Computed values

[SevenNet-0 (machine-learned potential)] Nb2Mg2O7 (space group C2/m): formation energy per atom = -2.67 eV atom⁻¹